Task: estimate the DFT-PBEsol result for a (001) slab of NbVMo3 (Cmcm) (4.4 Å thick).
Answer: surface energy 2.92 J/m²

Task: estimate the DFT-r2SCAN result for Pd3PtIn4 (Im-3m).
Answer: calculated band gap 0.00 eV